DFT results

## hydroxylated wurtzite ZnO(0001), with 5.6 bridging OH per nm², reaction OH* + MeSO3H → O3SMe* + H2O (surface group's replacement), 1.08 nm² cell
r²SCAN+rVV10 results
remark: the polar slab has an unscreened field; the product isn't quite the equation's
product-state bond length of the newly formed Zn–O bond: 2.16 Å